Computed values

[HSE06 hybrid DFT] AsLi2S2Se2Tl [Fmm2, #42]: E_mix (ref. Li2TlAsS4 and Li2TlAsSe4, both I-42m) = 4.088 meV/atom